DFT results

MgZn4S4Se (R3m) by AM05 (remark: doubtful: it includes the strain energy of another functional's geometry) → formation energy per atom -0.83 eV per atom
Pt2Ga3 (P-3m1) by MACE-MPA-0 (machine-learned potential) → formation energy per atom -0.62 eV per atom
MnFe3Ge8 (C222) by DFT-LDA → formation energy per atom -0.16 eV per atom
SbNbS4 (P-6m2) by GGA-PBE (remark: doubtful: it includes the strain energy of another functional's geometry) → formation energy per atom -0.37 eV per atom
InCuO (Cmme) by PW91 → formation energy per atom -0.49 eV per atom
Be2YNbSi2 (P-3m1) by r²SCAN (remark: doubtful: it includes the strain energy of another functional's geometry) → formation energy per atom -0.58 eV per atom
BiPO5 (Cc) by GGA-PBE → formation energy per atom -1.41 eV per atom
Cd2Ta2O7 (Fd-3m) by GGA-PBE (remark: doubtful: it includes the strain energy of another functional's geometry) → formation energy per atom -2.33 eV per atom
Lu2Ni12As7 (P-6) by GGA-PBE → formation energy per atom -0.51 eV per atom
Al4TeSeS2 (Fmm2) by MACE-MPA-0 (machine-learned potential) (remark: doubtful: it relaxed to a cell whose proportions differ from the given one's by over 8%) → formation energy per atom -0.44 eV per atom
Mg2GeZn2O5 (R3m) by GGA-PBE → formation energy per atom -1.74 eV per atom
VPtS2Se2 (P2/m) by PBE+D3(BJ) → formation energy per atom -0.52 eV per atom